When AlSiCN (#156) is calculated with HSE06 with spin-orbit coupling, the Rashba character of the spin texture around the valence band maximum in HSE06 is 0.00 %. We ran HSE06 with spin-orbit coupling on Ga5As3Te3 (#25) and found that its Rashba character of the spin texture around the valence band maximum in HSE06 is 82 %.